short-circuited W(110)/Hf₀.₅Zr₀.₅O₂(001)/W(110) capacitor with a polar Pca2_1 film, 8 cation layers, chemically ordered alloy, body-centered cubic W strained into lattice match with the film, sharp-interface monodomain model, P relative to Fm-3m fluorite, top-interface N excess of 1/2 per terminating cation, polarized from top to bottom | TASK on r2SCAN+rVV10 geometries (remark: not checked against measurements) | top-interface CBO shift from the stoichiometric-interface value 0.21 eV
shorted BaTiO₃ FeCAP (P4mm phase, (001) orientation) with SrO-terminated SrRuO₃(001) on both sides, 17 cation planes thick, ending in TiO2, cubic perovskite SrRuO3 strained to fit the film, abrupt single-domain model, with Al in place of all the outermost cations at its top interface, polarized toward the top interface | TASK on r2SCAN+rVV10 geometries (remark: not checked against measurements; sensitive to spin) | top-interface CBO shift from the stoichiometric-interface value 1.14 eV
ferroelectric Pca2_1 Hf₀.₅Zr₀.₅O₂(001) film sandwiched between Ti-terminated TiN(111) electrodes under short-circuit conditions, abrupt-interface monodomain model, ordered alloy 8 cation planes thick, TiN (rock salt) epitaxially strained to the film, P vs. cubic fluorite, added F coverage of 1/2 per outermost cation at the upper interface, P toward the upper interface | r2SCAN+rVV10 (remark: not checked against measurements; sensitive to spin; the reference film became distorted at an interface) | top-interface CBO shift from the stoichiometric-interface value 0.24 eV
a shorted capacitor of wurtzite Al0.67Sc0.33N (0001) between Pt(111) electrodes, 8 cation planes thick, ordered alloy with zigzag chains of the rarer cation, fcc Pt strained to fit the film, abrupt single-domain model, with 2/3 N added for each outermost cation at its top interface, polarized away from the top interface | r2SCAN+rVV10 (remark: not checked against measurements; an electrode reconstructed) | top-interface CBO shift from the stoichiometric-interface value 0.46 eV